First-principles data

At the ωB97X-D3(BJ) level, gaseous RhCp(thf) (name: (cyclopentadienyl)(tetrahydrofuran)rhodium) shows a shortest Rh-C distance (center to ligand) of 2.217 Å, a longest Rh-C distance (center to ligand) of 2.338 Å, a Rh-O distance of 2.236 Å and a Cp-Rh-O angle of 147 degrees. At the ωB97X-D3(BJ) level, gaseous Rh(MeCp)2 (name: bis(methylcyclopentadienyl)rhodium) shows a shortest Rh-C distance (center to ligand) of 2.208 Å, a longest Rh-C distance (center to ligand) of 2.286 Å and a MeCp-Rh-MeCp angle of 178 degrees. At the ωB97X-D3(BJ) level, gaseous Rh(C5Me5)(cod)⁺ (doublet, cation of: (1,5-cyclooctadiene)(pentamethylcyclopentadienyl)rhodium) shows a shortest Rh-C distance (center to ligand) of 2.165 Å, a longest Rh-C distance (center to ligand) of 2.231 Å and a C5Me5-Rh-cod angle of 167 degrees. According to ωB97X-D3(BJ), gaseous Rh(EtCp)(C2H4)2⁻ (doublet, anion of: (ethylcyclopentadienyl)bis(ethylene)rhodium) (remark: the ion is at best metastable) has a shortest Rh-C distance (center to ligand) of 2.079 Å, a longest Rh-C distance (center to ligand) of 2.686 Å, a C2H4-Rh-C2H4 angle of 101 degrees, a smallest C2H4-Rh-EtCp angle of 129 degrees and a largest C2H4-Rh-EtCp angle of 130 degrees. According to ωB97X-D3(BJ), gaseous Rh(EtCp)(C2H4)2⁺ (doublet, cation of: (ethylcyclopentadienyl)bis(ethylene)rhodium) has a shortest Rh-C distance (center to ligand) of 2.166 Å, a longest Rh-C distance (center to ligand) of 2.260 Å, a C2H4-Rh-C2H4 angle of 96 degrees, a smallest C2H4-Rh-EtCp angle of 130 degrees and a largest C2H4-Rh-EtCp angle of 131 degrees. At the PBE0-D3(BJ) level, gaseous RhCp(CO)(NCMe) (NCMe: acetonitrile) shows a shortest Rh-C distance (centre to ligand) of 1.819 Å, a longest Rh-C distance (centre to ligand) of 2.300 Å, a Rh-N distance (centre to ligand) of 1.976 Å, an intrinsic atomic orbital charge on the central Rh of 0.52 e and a Bader charge on the central Rh of 0.51 e. At the ωB97X-D3(BJ) level, gaseous RhCp(CO)(OH2)⁻ (doublet, in loosely held pieces, anion of: aqua(carbonyl)(cyclopentadienyl)rhodium) shows a shortest Rh-C distance of 1.804 Å. At the ωB97X-D3(BJ) level, gaseous RhCp(C2H4)(CO) (name: carbonyl(cyclopentadienyl)(ethylene)rhodium) shows a shortest Rh-C distance (center to ligand) of 1.848 Å, a longest Rh-C distance (center to ligand) of 2.283 Å, a C-Rh-C2H4 angle of 91 degrees, a C-Rh-Cp angle of 135 degrees and a C2H4-Rh-Cp angle of 134 degrees. According to ωB97X-D3(BJ), gaseous RhCp(NCMe)⁺ (doublet, cation of: (acetonitrile)(cyclopentadienyl)rhodium) has a shortest Rh-C distance (center to ligand) of 2.139 Å, a longest Rh-C distance (center to ligand) of 2.228 Å, a Rh-N distance of 2.047 Å and a Cp-Rh-N angle of 137 degrees. According to ωB97X-D3(BJ), gaseous Rh(MeCp)(CO)⁻ (doublet, anion of: carbonyl(methylcyclopentadienyl)rhodium) has a shortest Rh-C distance (center to ligand) of 1.803 Å, a longest Rh-C distance (center to ligand) of 2.361 Å and a C-Rh-MeCp angle of 151 degrees. At the ωB97X-D3(BJ) level, gaseous RhCp(CO) (name: carbonyl(cyclopentadienyl)rhodium) (remark: a ground state's spin is unsure) shows a shortest Rh-C distance (center to ligand) of 1.848 Å, a longest Rh-C distance (center to ligand) of 2.308 Å and a C-Rh-Cp angle of 136 degrees. According to ωB97X-D3(BJ), gaseous RhCp(CO)(PH3) (name: carbonyl(cyclopentadienyl)(phosphine)rhodium) has a shortest Rh-C distance (center to ligand) of 1.839 Å, a longest Rh-C distance (center to ligand) of 2.304 Å, a Rh-P distance of 2.202 Å, a C-Rh-Cp angle of 138 degrees, a C-Rh-P angle of 89 degrees and a Cp-Rh-P angle of 133 degrees. According to ωB97X-D3(BJ), gaseous Rh(EtCp)(CO)2⁻ (doublet, anion of: dicarbonyl(ethylcyclopentadienyl)rhodium) has a shortest Rh-C distance (center to ligand) of 1.852 Å, a longest Rh-C distance (center to ligand) of 2.570 Å, a C-Rh-C angle of 95 degrees, a smallest C-Rh-EtCp angle of 131 degrees and a largest C-Rh-EtCp angle of 134 degrees. At the ωB97X-D3(BJ) level, gaseous RhCp(CNMe) (name: (cyclopentadienyl)(methyl isocyanide)rhodium) (remark: a ground state's spin is unsure) shows a shortest Rh-C distance (center to ligand) of 1.958 Å, a longest Rh-C distance (center to ligand) of 2.322 Å and a C-Rh-Cp angle of 139 degrees. According to ωB97X-D3(BJ), gaseous RhCp(PMe3)⁺ (doublet, cation of: (cyclopentadienyl)(trimethylphosphine)rhodium) has a shortest Rh-C distance (center to ligand) of 2.127 Å, a longest Rh-C distance (center to ligand) of 2.261 Å, a Rh-P distance of 2.290 Å and a Cp-Rh-P angle of 131 degrees. According to PBE0-D3(BJ), gaseous [Rh(CO)4]2 has a shortest Rh-C distance (centre to ligand) of 1.913 Å, a longest Rh-C distance (centre to ligand) of 1.937 Å, an intrinsic atomic orbital charge on the central Rh of 0.53 e, a Bader charge on the central Rh of 0.45 e and a distance between the two central atoms of 2.815 Å. At the ωB97X-D3(BJ) level, gaseous Rh(MeCp)(cod)⁺ (doublet, cation of: (1,5-cyclooctadiene)(methylcyclopentadienyl)rhodium) shows a shortest Rh-C distance (center to ligand) of 2.171 Å, a longest Rh-C distance (center to ligand) of 2.244 Å and a MeCp-Rh-cod angle of 164 degrees.